Calculated properties

formula & space group & system & functional & remark & result \\
\hline
LaNi2Ge2 & I4/mmm, tetragonal & (100)-oriented surface, slab thickness = 8.3 Å & r2SCAN & - & E_vac − E_F 3.94 eV \\
MoP & P63/mmc & (10-10) surface, 11.1 Å film & revPBE & - & D(E) averaged from about 0.2 eV below to about 0.2 eV above E_F 0.507 states/eV per atom \\
TiVO4 & Cmmm & - & PET-OMat-S (machine-learned potential) & - & volume 10.5 Å³ per atom \\
Nb5Te4 & I4/m & neutral H interstitial, 27-atom cell & r2SCAN+rVV10 & - & D(E) averaged from about 0.4 eV below to about 0.4 eV above E_F 0.561 states/eV per atom \\
TaNbFe4Al2 & R-3m, rhombohedral & (11-20)-oriented surface, slab thickness = 8.4 Å & PBE & doubtful & mean distance to the closest neighbouring atom 2.489 angstrom; slab thickness between the outermost nuclei 6.507 angstrom; smallest interatomic separation 2.426 angstrom \\
V2AlC MAX phase & P63/mmc & Mo substituting for V, 1 in 16 & r2SCAN & - & substitutional energy 0.73 eV \\
anti-K2NiF4-type Ca4As2O & - & (100)-oriented surface, slab thickness = 4.5 Å & HSE06 & - & ionization energy 3.41 eV \\
AlAsN2O & Cc, monoclinic & - & PBEsol & - & unit-cell edge length a 9.365 angstrom; lattice parameter b 5.799 angstrom; lattice constant c 5.062 angstrom; calculated density 3.527 g cm⁻³; mean distance to the closest neighbouring atom 1.739 angstrom; cell angle beta (conventional cell) 91.43 ° \\